Calculated properties

Y2Te2S (R-3m, no. 166)
functional: HSE06+D3
magnetic moment: 0.00 μB per atom

wurtzite manganese(II) telluride
functional: HSE
magnetic moment: 0.00 μB per atom